First-principles data

| Formula | Space group | System | Method | Remark | Substitutional energy [eV] |
|---|---|---|---|---|---|
| NiAs-type zirconium monotelluride | - | Hf substitutional on Zr (Hf_Zr), substitution level 1/18 | revPBE | doubtful: it includes the strain energy of another functional's geometry | 0.59 |
| magnesium oxide (MgO) | - | Li substitutional on Mg (Li_Mg), substitution level 1/16 | GGA-PBEsol | - | 3.46 |
| HfTi4N5 | R-3m | Pb substitutional on Hf (Pb_Hf), substitution level 1/4 | r²SCAN | doubtful | 8.14 |
| InGaAl2O6 | Cm | Si substitutional on In (Si_In), substitution level 1/4 | DFT-LDA | doubtful: it includes the strain energy of another functional's geometry | -1.54 |